- Tl2PdTe2 [No. 71]: r²SCAN+rVV10 total magnetic moment per atom 0.0 μ_B/atom
- NiCoIr2O6 [No. 47]: r²SCAN+U (remark: the magnetic order is undecided) total magnetic moment per atom 0.1 μ_B/atom